Calculated properties

The (211) face of RuSi2 (#64) was studied in r²SCAN, where its surface energy σ equals 1.90 J m-2. Within r²SCAN, LiCsS (#129) is found to have an atomic volume of 26.1 Å3/atom. AlAuTe2 (#122) (temperature: 600, bands: hse06, carriers: holes, doping: 19) was studied in strained cells' stresses (r2SCAN+rVV10), where its longitudinal elastic modulus (AMSET input) equals 86 GPa. Al4AgNa2Ge2 (#139) was studied in r²SCAN, where its computed E_gap equals 0.00 eV. Within r²SCAN, CdSiSe2S (#20) is found to have a mass density of 4.12 g cm⁻³, an E_hull (compound itself excluded from the hull) of 28 meV atom⁻¹ and a cohesive energy per atom of 3.41 eV atom⁻¹. GaZnPS (#156) was studied in r²SCAN, where its E_f equals -0.73 eV atom⁻¹. BeCu2GeS4 (#121) was studied in r²SCAN, where its aa component of the lattice thermal conductivity tensor at 300 K (BTE with r2SCAN force constants) equals 9.48 W/m·K, its κ_L along b at 300 K (r2SCAN, phonon BTE) equals 9.48 W/m·K, its lattice thermal conductivity along [001] at 300 K obtained by solving the BTE with r2SCAN force constants equals 8.62 W/m·K, its phonon MFP at 50% of cumulative κ_L at 300 K from the Boltzmann transport equation with r2SCAN equals 127.2 nm, its lattice contribution to the thermal conductivity at 300 K (directional average, single isotope per element, r2SCAN + BTE) equals 9.33 W/m·K and its Γ_4ph/Γ_total of heat-carrying phonons at 300 K (r2SCAN, BTE) equals 11.5 %. Within r²SCAN, AlMgB4 (#191) is found to have an E_f of -0.19 eV atom⁻¹. Bi2O3 (#61) was studied in GGA-PBEsol, where its total magnetic moment per atom equals 0.00 μB per atom. Within r²SCAN, Sr2HfO4 (Pbca) is found to have an optical dielectric constant of 3.76, a lowest zone-centre optical mode frequency of 47 cm⁻¹, a highest zone-centre vibrational frequency including the LO shift of 815 cm⁻¹ and a mean polar phonon frequency of 128 cm⁻¹. Cd2GeAs4 (#62) was studied in HSE, where its computed minimum vertical gap between the valence and conduction bands equals 1.00 eV and its computed E_g (with SOC) equals 0.74 eV. InZn2PSe2 (#160) was studied in r2SCAN+rVV10, where its mass density equals 5.10 g cm⁻³, its E_hull (compound itself excluded from the hull) equals 22 meV atom⁻¹ and its cohesive energy per atom equals 3.14 eV atom⁻¹. Within r²SCAN, Ti4Li4O7N (#25) is found to have a mass density of 4.09 g cm⁻³, a cohesive energy per atom of 5.81 eV atom⁻¹ and a DOS at the Fermi level of 0.15 per eV per atom. Within r²SCAN, rhombohedral Al4C3 (R-3m) is found to have an E_f of -0.22 eV atom⁻¹. Measurements on it find a formation enthalpy of -50 kcal/mol, or -0.31 eV/atom. Ir3Rh6PtAg2Sb9Te15 (#143) was studied in r2SCAN+rVV10, where its atomic volume equals 23.1 Å3/atom. CaLa(O2)2F (Cm) was studied in r²SCAN, where its bulk modulus equals 108 GPa.